Simulation summary

rhombohedral thorium nitride fluoride (#166); optB86b-vdW; formation enthalpy: -2.99 eV atom⁻¹